DFT results

Task: estimate the MACE-MPA-0 (machine-learned potential) result for VMnGa in I4mm.
Answer: E_form -0.3 eV/atom

Task: estimate the r2SCAN meta-GGA result for SrGe2Se3 in Immm.
Answer: E_form -0.8 eV/atom

Q: What does rev-vdW-DF2 give for O8 Pb1 S2 in C2/m, monoclinic?
A: The E_form is -1.2 eV/atom.

Task: estimate the HSE06+D3(BJ) result for Nb2SSeTe2 in P3m1 (P3m1 order with 27% unlike pairs) (remark: doubtful: it includes the strain energy of another functional's geometry).
Answer: E_form -0.8 eV/atom